Formula; Symmetry; Case; Theory; Remark; Result
OH-terminated a-SiO2, 4.1 OH/nm²; -; etch step (*O)3SiF + H2O(g) → (*O)2SiF(OH) + *OH (H2O breaking the Si-O back bond), initial Si site coordination: 1 F at 1.58 Å + 3 O at 1.60/1.61/1.64 Å, A_cell = 1.45 nm²; r2SCAN+rVV10; "one patch of a glass that a learned potential made; one site of one small amorphous model; the reference surface relaxed to a lower form; the surface is metastable, as it has a lower form"; "zero-point correction to the activation barrier from the adsorbed state -0.04 eV; ZPVE correction to the saddle-point energy relative to isolated reactants 0.07 eV; ΔZPE_ads (before reaction) 0.11 eV; zero-point energy correction to the reaction energy, from separated reactants to product 0.11 eV"
gamma-AlTi; -; after r2SCAN structural relaxation; HSE06 + Boltzmann transport with a constant mean free path; not checked against measurements; "Δρ_⊥/ρ_0 (orbital, averaged over three axes, Bλ = 100 T·nm) 0.61 %; Δρ_⊥/ρ_0 (orbital, averaged over three axes, Bλ = 1000 T·nm) 18 %; orbital Δρ/ρ (B ∥ I, three-axis average, Bℓ = 100 T nm) 0.41 %; orbital Δρ/ρ (B ∥ I, three-axis average, Bℓ = 1000 T nm) 11 %"
the reaction SiOH* → OH* + Si* on Si-terminated tetragonal WSi2(112); -; -; harmonic transition-state theory on rev-vdW-DF2; "this method missed its lab check on barriers; no saddle, as the path falls straight to the products"; "log10(k_f/s⁻¹) at 200 °C 9.7; log10(k_f/s⁻¹) at 300 °C 10.2; log10(k_f/s⁻¹) at 400 °C 10.5; log10 of the reverse rate coefficient in s⁻¹ per surface site at 300 °C, for unit coverages of the reacting species 5.0"
W(110) (clean surface); -; "C atom (in CH3; bonded to 3 H, and to 3 W of the surface; one of 2 alike) of reacted InMe3 (split into CH3In (on W) and 2 × CH3 (on W)), adsorption density 0.88 nm⁻²"; RPBE ΔSCF on r2SCAN+rVV10 geometries; "not checked against measurements; other products may be lower"; C 1s core-level shift relative to C bonded to 3 H and In in gas-phase InMe3, with the work function of the adsorbate-free surface added -0.14 eV
Cu; Fm-3m, no. 225; substitutional W-Cl pair (both on Cu sites), 2.47 Å pair in a 108-site cell, parent sites 2.53 Å apart, 4 host atoms common to both first shells; DFT-r2SCAN; this method missed its lab check on indium's pairs in Cu and Ag; E_bind (> 0 attractive, < 0 repulsive) -0.080 eV
zinc-blende ZnS; F-43m; O migration by the vacancy mechanism, path: the lowest for long-range travel, on S's site, paired with a vacancy of S, charge 0; DFT-PBEsol; "a rival form or path lies close; not checked against measurements"; "pressure derivative of the migration barrier, dE_m/dP 39.5 Å³; rate of change of the diffusion barrier with equibiaxial tensile strain in the (001) plane, lowest value over orientations -212 meV/%; rate of change of the diffusion barrier with equibiaxial tensile strain in the (001) plane, highest value over orientations -100 meV/%; min. dE_m/dε over orientations (uniaxial stress ∥ [110], tensile ε > 0) -145 meV/%; max. dE_m/dε over orientations (uniaxial stress ∥ [110], tensile ε > 0) -39 meV/%"
gaseous SiF2(SMe); -; name: difluoro(methanethiolato)silicon; ωB97M-V//ωB97X-D3(BJ); -; "weight of Si-centered 3p orbitals in the vertical-ionization hole orbital 30 %; weight of Si-centered 3s orbitals in the vertical-ionization hole orbital 27 %; weight of S-centered 3p orbitals in the vertical-ionization hole orbital 26 %; weight of F-centered 2p orbitals in the vertical-ionization hole orbital 11 %; hole-orbital weight outside the occupied free-atom shells (vertical ionization) 7 %; r.m.s. radius of the orbital that loses an electron on vertical ionisation 1.8 Å"
isolated slab with 6 metal-atom layers built from bulk P21/c ZrO2 in the (-111) orientation; -; uncovered surfaces; r2SCAN+rVV10; "the same calculation in HSE06 missed its lab check; the k-mesh can miss a band edge"; depth of the bulk valence band maximum below the average of the two surface vacuum levels 7.17 eV
the gas-phase reaction SiCl2(OMe2) → SiCl2 + Me2O; -; -; a collision-limit estimate on ωB97M(2)//PBE0-D3(BJ); not checked against measurements; "upper bound on log10(k∞/s⁻¹) at 200 °C 10.5; upper bound on log10(k∞/s⁻¹) at 300 °C 11.7; upper bound on log10(k∞/s⁻¹) at 400 °C 12.6"
the reaction cyclo[CH2CH2CH2CH2CH2CH2CH2CH2]* → cyclo[CH2CH2CH2CH2CH2CH2CH2CH]* + H* on Ir(211); -; -; RPBE//rev-vdW-DF2; not checked against measurements; reaction energy for separately adsorbed reactants and products -0.43 eV
hexagonal BN; -; point defect Pb_{B}; DD-RSH-CAM; -; "shortest Pb–N bond length, q = -2 2.15 Å; displacement of Pb from the lattice site in charge state -2 0.93 Å"
ZnGaInO4; P2/m, no. 10; point defect V_{Ga}, Ga and Zn ordered in rows, charge -2, spin 1/2, about Cs symmetry, nucleus: O with 3 In at 2.09 to 2.10 Å, 3.22 Å from the atom with the most spin; PBEsol on HSE06 geometries; "this charge is never the stable one; a lower, rearranged state exists; the state is in doubt"; "isotropic ¹⁷O hyperfine constant A_iso -6.96 MHz; ¹⁷O dipolar hyperfine coupling T (A∥ = a_iso + 2T) -10.3 MHz; C_Q(¹⁷O) 2.45 MHz; atomic spin population (Voronoi partitioning) 0.069 electrons"